Simulation summary

When an O vacancy with added N near the interface of monoclinic HfO2(001) on amorphous SiO2 (0.6 Å into the amorphous SiO2 from interface 1) is calculated with r2SCAN (remark: one site in one model; includes a wider rearrangement of the stack; its depth differs with its charge; not checked against measurements), the N binding energy at fixed charge state q = +2 (free-atom reference, positive = bound) is 1.43 eV.

We ran r2SCAN on a Ga atom (bonded to 4 O; 3.93 Å from the defect) at an O vacancy holding one H (charge -1; as H on metal; the missing O was bonded to 2 In and 2 Ga; nearest metals In at 1.6 Å, In at 2.1 Å, Ga at 2.2 Å, Ga at 2.3 Å and Zn at 3.4 Å) in amorphous multicomponent oxide with In, Ga and Zn cations in a mole ratio of 2:3:1 (remark: such values missed their lab check; a learned potential made the glass; metals trap two of the electrons, and in HSE06 such forms are almost never as stable as charge +1) and found that its NQCC C_Q for Ga-71 is 20.9 MHz and its EFG tensor asymmetry is 0.43.

We ran optB88-vdW//rev-vdW-DF2 on the reaction CN* → C* + N* on Ru/Si-terminated CsCl-type RuSi(110) precovered with 14.4 Si per nm² (A = 0.97 nm²) (remark: not checked against measurements; the surface itself rearranges; an adsorbed state may be short-lived) and found that its surface reaction energy ΔE, each adsorbate in its own cell is -1.58 eV.

When HF2⁻-induced Si–Si cleavage of SiF3-SiH2OH in water (cluster model for Si) (extra explicit waters: 3, etchant: 1 M, mechanism: associative) is calculated with LC-ωPBE-D3(BJ)/SMD//B3LYP-D4 (remark: this method missed its lab check), the effective activation Gibbs energy at 25 °C (maximum rise above the lowest preceding minimum, reactants included) is 77.6 kJ/mol and the log10(k_Eyring/s⁻¹) per bond at 25 °C with 1 mol/L etchant is -0.8.